Formula & Symmetry & Case & Functional & Remark & Result \\
\hline
3C-SiC & F-43m & C on Si's site next to P on Si's site, 3C polytype, charge +1, Cs symmetry, local vibrational mode: the 2nd highest of 6, mostly of atoms other than the defect's C and P, in a phonon gap & r²SCAN & its lab check passed, but had no case like this & harmonic wavenumber 717 cm-1; harmonic wavenumber (¹³C in place of ¹²C at the defect's C) 716 cm-1 \\
(110) surface of NiF$_2$ & - & reaction Ni(NH3)* + 2 F* → Ni vacancy + NiF2(NH3)(g) at a top Ni atom (originally bonded to 5 F), 1.20 nm² cell & RPBE//r²SCAN+rVV10 & not checked against measurements & desorption energy of the etch product 3.03 eV \\
amorphous indium gallium zinc oxide with an atomic ratio of In:Ga:Zn = 2:1:3 & - & In atom (with a share of the trapped electrons; neighbours O at 2.07, 2.24, 2.24 and 2.61 Å; nearest metal Zn at 2.80 Å; 2.66 Å from the defect) at interstitial H (charge -1; as a hydroxyl; nearest metals Zn at 2.5 Å, In at 2.7 Å, Zn at 2.7 Å, Zn at 2.8 Å and In at 3.1 Å) & r²SCAN & a learned potential made the glass; metals trap two of the electrons, and in HSE06 such forms are almost never as stable as charge +1; includes a lasting rearrangement of the glass & gain of s electrons in the atom's sphere (relative to the same atom without the defect) 0.21 \\
bare GaN(10-10) & - & surface Ga atom (bonded to 3 N, and to F of the adsorbate; 0.1 Å below the adsorbate-free surface's top heavy atom; Ga-N 1.89 to 1.99 Å, Ga-adsorbate F 1.92 Å) beside intact adsorbed WF6, coverage 1.01 per nm² & r²SCAN ΔSCF on r²SCAN+rVV10 geometries & its lab check passed, but had no case like this; partly dissociated, with a bond stretched by over 18%; its calibration, in a metal, may not carry over & core-level Ga 2p3/2 binding energy (from the vacuum level of the adsorbate-free surface, calibrated to one measured line) 1122.77 eV \\
hydroxylated β-Ga2O3(010), with 5.8 terminal OH and 5.8 bridging OH per nm² & - & reaction O-H* + ZrCp(NMe2)3 → O-Zr(C5H5)(NMe2)2* + HNMe2 (first ligand exchange), 1.37 nm² cell & transition-state theory on rev-vdW-DF2//r²SCAN+rVV10 & r2SCAN+rVV10 missed its lab check on barriers; a barrierless path may exist; a lower path may exist & log10 of the rate constant of crossing the barrier in s⁻¹ (from the adsorbed state, 100 °C) 9.2; log10 of the rate constant of crossing the barrier in s⁻¹ (from the adsorbed state, 200 °C) 9.7; log10 of the rate constant of crossing the barrier in s⁻¹ (from the adsorbed state, 300 °C) 10.1; log10 of the rate constant of crossing the barrier in s⁻¹ (from the adsorbed state, 400 °C) 10.3 \\
bilayer of GaSe-type Ga2SSe (S-Ga-Ga-Se from the bottom) on GaS midway between AbbA BccB and AbbA CaaC stacking & - & sites lettered from the bottom, anions in capitals, strained to a common lattice & optB86b-vdW & not checked against measurements & electrostatic potential step (vacuum above minus below) 250.1 mV \\
clean Y$_2$O$_3$(111), bixbyite (D5_3) structure & - & ligand transfer O* + Hhfac → O-H* + hfac*, which hands hfac to a top Y atom (originally bonded to 5 O), 1.94 nm² cell & r²SCAN+rVV10 & not checked against measurements; no saddle was found & activation barrier (from the start of the path) 0.00 eV \\
a free-standing (011) film of 8 cation layers cut from polar orthorhombic (Pca21) Hf0.5Zr0.5O2 & - & polar axis c, Hf and Zr in alternate planes, with 5 H2O taken up on each face per 37 Å² cell & r²SCAN+rVV10 & this method missed its lab check; includes the effect of the field from its faces' net charge; the bare film is only metastable & energy change from the bare film (per H2O taken up, negative if favorable) -1.248 eV \\
ruthenium(0001) carrying a quarter monolayer of oxygen in hcp hollows, (2×2) & - & band of the antisymmetric C-H stretch of CH3 bonded to C (2 modes per cell) at the reacting site after the step Pt(MeCp)Me3 → Pt(MeCp)Me2* + Me*, 1.0 nm² cell & GGA-PBEsol & the product may have lower forms & mean length of the stretching bonds 1.103 Å \\
clean Mo(110) surface & - & band of the bend of SiH bonded to four Mo (the higher in wavenumber of 2 such; one mode per cell) at the reacting site before the step SiH2* → SiH* + H* (earlier: SiH4 dissociates at its bond to H, then the fragment gives H to the face), 1.1 nm² cell & rev-vdW-DF2 & such values missed their lab check in r2SCAN+rVV10 & harmonic wavenumber 571 cm-1 \\
the reaction CHCNH* → CHCN* + H* on Al/Cu-terminated θ-CuAl2(101) & - & - & RPBE//rev-vdW-DF2 & - & activation barrier from the adsorbed reactant 0.93 eV \\
the gas-phase protolysis Ta(CH3)3Cl2 + HCl → Ta(CH3)2Cl3 + CH4 & - & - & r²SCAN-D4//ωB97X-D3(BJ) & the same calculation in ωB97M-V missed its lab check on activation energies & activation enthalpy at 298 K (from separated reactants, singlet path) 14.4 kJ/mol \\
AlN, layered hexagonal, buckling suppressed by constraint, cation-site dopants In (8.33%) and La (8.33%) & - & stress-free, one quasi-random Al40In4La4N48 cell & r²SCAN+rVV10 & - & mean Bader charge of Al 2.50 e; mean Bader charge of In 1.63 e; mean Bader charge of La 1.78 e; mean Bader charge of N -2.37 e \\
O vacancy near the interfaces of Hf$_{0.5}$Zr$_{0.5}$O$_2$ over SiO$_2$ on Si(001) & - & 4.6 Å into the amorphous Hf0.5Zr0.5O2 from interface 2, the first interface of SiO2 with Hf0.5Zr0.5O2, at a site bonded to 2 Hf + 1 Zr & TASK & one site in one model; a metastable level in HSE06; a nearby site is lower; a lower state of another sort isn't counted; not converged with the cell's size; the same calculation in HSE06 missed its lab check & transition level above valence band of Si (+1/0) 0.89 eV \\
a-Ga-Zn-O (cation ratio Ga:Zn = 1:5) & - & Zn atom (bonded to 4 O; 3.35 Å from the defect) at interstitial H (charge -1; as H on metal; nearest metals Zn at 1.7 Å, Ga at 1.8 Å, Zn at 2.2 Å, Zn at 3.0 Å and Zn at 3.1 Å) & r²SCAN & such values missed their lab check; a learned potential made the glass; usually not the lowest form at this charge & quadrupole coupling C_Q of ⁶⁷Zn 12.2 MHz; field-gradient asymmetry η 0.65 \\
I adatom on Ir(111) precovered with 1.9 hexafluoroacetylacetonate per nm² & - & 1.61 nm² cell, hfac: hexafluoroacetylacetonate & RPBE//rev-vdW-DF2 & the same calculation in rev-vdW-DF2 missed its lab check on clean surfaces & adsorption energy (negative if bound) -2.05 eV \\
amorphous In-Ga oxide (In:Ga = 3:1) & - & O atom (bonded to 2 In and 1 Ga; 3.36 Å from the defect) at interstitial H (charge -1; as a hydroxyl; nearest metals Ga at 2.3 Å, In at 2.6 Å, In at 2.8 Å, Ga at 3.0 Å and In at 3.3 Å) & r²SCAN & such values missed their lab check; a learned potential made the glass; the structure isn't a minimum in HSE06; it may ionize in a larger cell; metals trap two of the electrons, and in HSE06 such forms are almost never as stable as charge +1; includes a lasting rearrangement of the glass & quadrupole coupling C_Q of ¹⁷O 6.40 MHz; field-gradient asymmetry η 0.47 \\
AlN(10-10), with one OH on each top Al and one H on each top N & - & band of the bend of OH bonded to Al and Hf (the lower in wavenumber of 2 such; one mode per cell) at the reacting site after the step O-H* + HfCl4 → O-HfCl3* + HCl, 0.9 nm² cell & rev-vdW-DF2 & not checked against measurements; the product may have lower forms; less sure, as it couples to atoms that were held & infrared intensity (per cell, field normal to the surface) 0.5 km/mol \\
(110) surface of MgF$_2$ & - & ligand transfer F* + SiBr4 → Br* + SiFBr3, which hands Br to a top Mg atom (originally bonded to 5 F), 1.58 nm² cell & rev-vdW-DF2//r²SCAN+rVV10 & r2SCAN+rVV10 missed its lab check on barriers; a more strongly bound state lies off this path & overall barrier (largest rise from any state to a later one, desorption included) 0.65 eV \\
amorphous In-Ga-Zn oxide (In:Ga:Zn = 1:3:2) & - & O atom (neighbours Zn at 1.84 Å (which has 3 O), Ga at 1.94 Å (5 O), In at 2.19 Å (6 O); 2.63 Å from the defect) at interstitial H (charge -1; as H on metal; nearest metals Zn at 1.8 Å, In at 2.0 Å, Zn at 2.0 Å, Ga at 3.1 Å and Zn at 3.6 Å) & r²SCAN & not checked against measurements; a learned potential made the glass; usually not the lowest form at this charge; includes a lasting rearrangement of the glass; without the cell's charged background, about 0.2 eV higher per unit of positive charge; with the core hole its sign may differ & initial-state O 1s binding-energy shift (relative to its element's mean in the defect-free film) -0.77 eV; initial-state O 1s binding-energy shift (relative to the same atom without the defect) -0.53 eV \\
Q³ α-cristobalite SiO$_2$(101) surface (4.9 SiOH nm⁻²) & - & band of the rock of CH3 bonded to N (mixed with the antisymmetric deformation of CH3 bonded to N; the highest in wavenumber of 3 such; 2 modes per cell) at the reacting site after the step O-SiMe3* + ZrCp(NMe2)3 → O-Zr(C5H5)(NMe2)2* + SiMe3(NMe2) (earlier: SiMe3(NMe2) binds at O-H and loses NMe2 as HNMe2), 1.6 nm² cell & rev-vdW-DF2 & such values missed their lab check in r2SCAN+rVV10; the product may have lower forms & harmonic wavenumber (intensity-weighted mean) 1223 cm-1 \\
the reaction MoCl5* + SiCl3* → MoCl4* + SiCl4* on Mo/Si-terminated tetragonal MoSi2(110) & - & - & rev-vdW-DF2 & - & Mo-Cl distance in the transition state (breaking bond) 3.63 Å; Cl-Si distance in the transition state (forming bond) 2.86 Å; magnitude of the transition state's imaginary frequency (rigid slab) 71 cm-1; net Bader charge on the adsorbate in the transition state -1.78 e; zero-point correction to the forward barrier -0.01 eV \\
a-In-Ga-O (cation ratio In:Ga = 1:2) & - & Ga atom (with a share of the trapped electrons; neighbours O at 1.90, 1.91 and 1.95 Å; nearest metal In at 2.69 Å; 1.46 Å from the defect) at an O vacancy holding one H (charge -1; as H on metal; the missing O was bonded to 1 In and 2 Ga; nearest metals Ga at 1.5 Å, In at 1.6 Å, Ga at 2.3 Å, Ga at 3.3 Å and In at 3.4 Å) & LAK ΔSCF on r²SCAN geometries & not checked against measurements; a learned potential made the glass; metals trap two of the electrons, and in HSE06 such forms are almost never as stable as charge +1; without the cell's charged background, about 0.2 eV higher per unit of positive charge & core-level Ga 2p binding-energy shift (relative to its element's mean in the defect-free film) -0.65 eV \\
cubic boron arsenide & F$\bar{4}$3m & N_As at the As core of the 30° Shockley partial dislocation, Burgers vector 1/6⟨112⟩, line along ⟨110⟩, glide plane (111), core structure: glide set, with its core atoms paired along the line, one defect per 13.5 Å of line & dielectric-dependent r²SCAN hybrid on r²SCAN geometries & the same calculation in r2SCAN missed its lab check in Si; includes the potential of a charged line, which depends on the cell & binding energy to the dislocation (positive if they attract, Fermi level at mid-gap, charge -2 at the core and 0 in the bulk) 2.21 eV \\
reactant complex of the gas-phase abstraction Rh(acac)(cod) + CH3 → Rh(cyclo[CH2CH2CHCHCH2CHCHCH])(acac) + CH4 & - & doublet; acac: acetylacetonate, cod: 1,5-cyclooctadiene & ωB97X-D3(BJ) & - & entropy at 298 K and 1 bar relative to the separated reactants -144.9 J/(mol K); Rh-C distance (additional bond between the two reactants) 2.18 Å; Rh-C Mayer bond order (additional bond between the two reactants) 0.85; total Hirshfeld charge on the first reactant's atoms 0.17 e; net spin population on the first reactant's atoms 0.68 \\
bare ($\bar{1}$11)-oriented monoclinic HfO$_2$ surface & - & one impact of a neutral 25 eV C atom, incident along the normal, aimed at a point 0.1 Å from the highest Hf atom, on a line that passes 1.69 Å from O at the top and 0.10 Å from Hf 0.9 Å below the top, slab at 0 K & RPBE on r²SCAN geometries & not checked against measurements; one trajectory, not a mean; too near zero to tell its sign & lasting energy change (of the relaxed slab and whatever left it, at rest, over the untouched slab and the free projectile) -0.04 eV \\
aqueous cleavage of the Si-Si bond of Si(OH)2-Si on an edge of a ten-atom cage cut from silicon and capped with H, as on a (100) face (a cluster model of silicon) by acid hydrolysis with H3O⁺ & - & 3 further explicit waters, etchant at 1 mol/L, direct path with no adduct & B3LYP-D4/C-PCM & this method missed its lab check; probably too high, as the hydronium must stay beside the bond & Gibbs energy rise at 25 °C (between the two points that set ωB97M-V's barrier) 137.5 kJ/mol \\
monoclinic HfO2(001) on amorphous SiO2 & - & Hf atom (bonded to 5 O at 1.95 to 2.12 Å; 2.1 Å from the defect's centre; 1.7 Å into the monoclinic HfO2 from the interface) at an O vacancy (charge +2; 0.8 Å into the monoclinic HfO2 from the interface) in a stack & r²SCAN ΔSCF on HSE06 geometries & atoms' shifts narrowly missed their lab check; one small model of the interface; the frozen core made Hf's shifts 21% too large in test molecules; not converged with the cell's size & core-level Hf 4f binding-energy shift (relative to the mean line inside the monoclinic HfO2 without the defect) 1.13 eV \\
cubic ruthenium aluminide & Pm$\bar{3}$m & randomly distributed substitutional W on Al sites, 11.8 per 100 lattice sites, or 24% of the Al sites & r²SCAN on PBEsol geometries & - & density of states at the Fermi level 0.29 states/(eV atom) \\
bare CoSi2(111), ending in a Si-Co-Si trilayer & - & ordered monolayer of the thiol C12H26S (R-SH → RS* + ½ H2, R = dodecyl), 5.47 molecules per nm², 2 per cell & r²SCAN+rVV10 on rev-vdW-DF2 geometries & this kind of calculation missed its lab check; such changes were mostly too negative & change in work function on coating -2.56 eV \\
Ru-site Ta in amorphous Ru$_{72}$B$_{28}$ & - & mean over sites & RPBE on r²SCAN geometries & not checked against measurements; a learned potential made the glass & substitution energy (against bulk Ta and bulk Ru) -1.03 eV \\
the aqueous cleavage of the Si-N bond of Si(OSiH3)(NH2)2-NHSiH3 (a cluster model of silicon oxynitride) by OH⁻ with N(CH3)4⁺ & - & 3 further explicit waters, etchant at 1 mol/L, its parts already together, associative path & r²SCAN-D4/SMD//B3LYP-D4 & this method missed its lab check & Gibbs energy of the product complex relative to the separated reactants (25 °C) -26.1 kJ/mol \\